Calculated properties

r2SCAN+rVV10 gives Al2In3P5 (R3m, rhombohedral) (remark: doubtful: it includes the strain energy of another functional's geometry) a heat of formation of -0.47 eV/atom.
PBE+U predicts that NiNaSi2O6 (C222, orthorhombic) has a lattice parameter a of 5.532 Å, a unit cell dimension b of 9.496 Å and a lattice constant c of 5.533 Å.